Simulation summary

Within rSCAN, Si2W (Fm-3m) (remark: doubtful: it includes the strain energy of another functional's geometry) is found to have an energy relative to the MoSi2 type structure of 881.9 meV/atom.